Simulation summary

PBEsol gives KHBr$_{2}$ (P6$_{3}$/mmc, no. 194) an energy of formation of -1.1 eV/atom.

r²SCAN gives SrCaGe4O10 (P1) (remark: doubtful) an energy of formation of -2.3 eV/atom.